hexagonal Nd-Pt-Al compound NdPt<sub>3</sub>Al<sub>2</sub>(11-21) surface (space group P6/mmm, #191) by r²SCAN → surface energy 1.52 J/m2
cubic Mo-Zn compound MoZn<sub>3</sub>(111) surface (space group Pm-3m, #221) by r²SCAN → surface energy 2.04 J/m2
monoclinic sodium strontium aluminum phosphide (NaSr<sub>2</sub>AlP<sub>3</sub>) (space group C2/m, #12), (20-1) face by r²SCAN+rVV10 → surface energy 0.83 J/m2
moganite (O<sub>2</sub>Si), (31-1) face by r²SCAN+rVV10 → surface energy 2.08 J/m2; vs experimental value: O2Si (phase not stated): mean surface energy = 0.287 J/m²